* aqueous conversion of [SnCl2(H2O)4]²⁺ (octahedral, singlet) to [SnCl2(H2O)5]²⁺ (pentagonal bipyramidal, singlet), balanced by liquid water: r2SCAN-D4/SMD//B3LYP-D4 with no outer waters (remark: not checked against measurements) standard Gibbs energy change at 25 °C 9.3 kJ/mol
* H-passivated 4H-SiC(0001) with one H atom per top-layer Si, (dimethylamino)trimethylsilane adsorbed, 0.98 nm² cell: transition-state theory on optB88-vdW//r2SCAN+rVV10 (remark: not checked against measurements; on the hexagonally stacked one of this polytype's two terraces) log10 of the rate constant of molecular desorption in s⁻¹ (150 °C) 10.9, log10 of the rate constant of molecular desorption in s⁻¹ (250 °C) 12.0, log10 of the rate constant of molecular desorption in s⁻¹ (350 °C) 12.7